* the gas-phase reaction WF4 → WF3 + F: a collision-limit estimate on CCSD(T)//PBE0-D3(BJ) with Lindemann falloff (remark: not checked against measurements; the products need a change of spin) log10(k_max / s⁻¹) at 300 °C in 100 Pa N₂, with k_max an upper bound on the rate constant -30.7
* GaSb, In substitutional on Ga (In_Ga), electrically neutral, 1x10^20 defects/cc: HSE06 (partly with r2SCAN force constants) + T-matrix and Boltzmann transport (remark: the same calculation in r2SCAN missed its lab check) relative lowering of the 300 K lattice thermal conductivity 27 %, additional thermal resistivity at 300 K 9.2 m K/kW